PET-OMat-S (machine-learned potential) predicts that TiPSe in Immm has a GH of 65.85 GPa, a Hill Young's modulus EH of 162.4 GPa, a ν_VRH of 0.233, a longitudinal sound velocity vl (polycrystalline) of 6.038 km s⁻¹, a S-wave velocity of the polycrystalline material of 3.561 km s⁻¹ and a Debye temperature from elastic constants of 458.5 K.
r2SCAN meta-GGA predicts that ordered Hf0.5Ti0.5Te2 in #12 (remark: doubtful: it includes the strain energy of another functional's geometry) has a formation energy per atom of -0.90 eV/atom.
MACE-MPA-0 (machine-learned potential) gives FeCo2Ni2 in #160 an incompressibility of 184 GPa.
SCAN gives BaBi2Se6 in P-31m (remark: doubtful) a near-Fermi-level density of states (DOS, window half-width ≈ 0.2 eV) of 0.341 states/eV per atom.
LAK predicts that MnPd3Ag4 in #71 (no spin) has a theoretical electronic band gap of 0.00 eV.
HSE06+D3 predicts that COS (carbonyl sulfide) in #160 (+2% biaxial strain in the (10-10) plane, other dimensions held) (remark: doubtful) has a reciprocal of the direction-averaged inverse hole effective mass of 4.261 mₑ.
r2SCAN meta-GGA predicts that Ni3HgAl2 in #123 has a formation energy per atom of -0.39 eV/atom.
DFT-LDA gives BiAsOS2 in P4/nmm a formation energy per atom of -0.75 eV/atom.
DFT (PBEsol) predicts that In3Al3P4As2 in #156 has a cell volume per atom of 23.6 Å^3/atom.
evGW@r²SCAN gives Pb2HgSnS4 in #166 a theoretical direct gap Eg,dir of 0.644 eV.
r²SCAN+D3(BJ) predicts that C26H34N4 in #2 (at 1 GPa) (remark: doubtful: the cell isn't fully relaxed) has an electron effective mass m* of 1.89 mₑ.
DFT (PBEsol) predicts that VGaGe in #151 has a near-Fermi-level density of states (DOS, window half-width ≈ 0.2 eV) of 0.593 states/eV per atom.
DFT (PBEsol) gives RbKCu2C4 in P-4m2 (at 6 GPa) a reciprocal of the direction-averaged inverse hole effective mass of 2.444 mₑ.
r2SCAN meta-GGA gives MnZnCu2Te4 in #111 (remark: not the ground state) a near-Fermi-level density of states (DOS, window half-width ≈ 0.4 eV) of 0.515 states/eV per atom and a largest local magnetic moment (spin contribution) of 4.018 μB.
DFT (PBE) gives Ni3As2SnP5 in #11 a length of lattice vector a of 6.190 angstrom, a cell length b of 10.26 angstrom, a unit-cell edge length c of 6.358 angstrom and a β (conventional cell) of 109.8 deg.
DFT (PBEsol) gives Pb2ZnS2Se in #36 (-1.5% biaxial strain in the (001) plane, other dimensions held) an electron effective mass m* of 0.35 mₑ.